Computed values

Task: estimate the rev-vdW-DF2 result for the band of the rock of CH3 bonded to Si (mixed with the antisymmetric Si-C stretch of CH3 bonded to Si; the 2nd highest in wavenumber of 3 such; 2 modes per cell) at the reacting site before the step O-SiMe3* + ZrCl4 → O-ZrCl3* + SiMe3Cl (earlier: SiMe3(NMe2) binds at O-H and loses NMe2 as HNMe2) on OH-terminated α-cristobalite SiO2(101) with 4.9 single Si-OH groups per nm² (1.6 nm² supercell) (remark: not checked against measurements).
Answer: I_IR per cell (E ⊥ surface) 0.3 km/mol